Crystal  Space group  Theory  Remark  Final-state energy EFS for N₂ dissociation (adjacent fragments, RPBE) [eV]
tetragonal P₂PrRu₂(001) slab  I4/mmm, No. 139  RPBE  on (001), nearest to P  -0.68
hexagonal CeNiSi(11-20) slab  P6₃/mmc, No. 194  RPBE  on (11−20), nearest to Si  -2.26
rhombohedral Ge₂Ru₅TiV₂(11-20) slab  R3m, No. 160  RPBE  on (11−20), nearest to V  -1.69
orthorhombic CoSnTh(210) slab  Pnma, No. 62  RPBE  on (210), nearest to Co  -0.87